r2SCAN+rVV10 gives AlCl3 adsorbed on bare W(110) (coverage 0.88 per nm², intact) (remark: at best metastable, as a reacted form is lower in r2SCAN+rVV10) a minimum Al-W distance between adsorbate Al and surface W of 2.70 Å, a minimum Cl-W distance between adsorbate Cl and surface W of 2.56 Å and a largest change in Al–Cl bond distance upon adsorption of 0.197 Å.